Simulation summary

BiAu3Sr4 [I4/mmm, No. 139] by r²SCAN+D4 => density of states within about 0.4 eV of the Fermi energy 0.484 states/eV per atom
ordered Mg0.5Zn0.5Zr2 [P4/mmm, No. 123], scandium-on-zirconium substitution (Sc_{Zr}) (next to 4 Mg and 8 Zr), on 1 of 16 sublattice sites by HSE06 => density of states within about 0.4 eV of the Fermi energy 0.624 states/eV per atom
α-wolfram, substitutional rhenium (Re_{W}), on 1 of 32 sublattice sites by revTPSS => density of states within about 0.4 eV of the Fermi energy 0.548 states/eV per atom
MgGa3 [Pm-3m], neutral Ga vacancy, 32-atom cell by r2SCAN (remark: doubtful) => density of states within about 0.4 eV of the Fermi energy 0.377 states/eV per atom
Zr3Hf2Se7Te3 [Cm, No. 8] by LDA => density of states within about 0.4 eV of the Fermi energy 0.239 states/eV per atom
Ti2GeN [P6_3/mmc, No. 194], tungsten-on-titanium substitution (W_{Ti}), on 1 of 16 sublattice sites by r2SCAN => density of states within about 0.4 eV of the Fermi energy 0.528 states/eV per atom
Ta3Ti2Ge3 [P6_3/mcm, No. 193], neutral titanium monovacancy (V_{Ti}), 32-atom host supercell by HSE06 => density of states within about 0.4 eV of the Fermi energy 0.546 states/eV per atom
Ni2VSi3 [R3m, No. 160] by LDA => density of states within about 0.4 eV of the Fermi energy 0.531 states/eV per atom